Computed values

We ran r2SCAN on La₂YCu₂Ga₂ (R3̄m) and found that its interband contribution to ε_2 at 3 eV is 11 and its interband contribution to ε_2 at 5 eV is 8.9.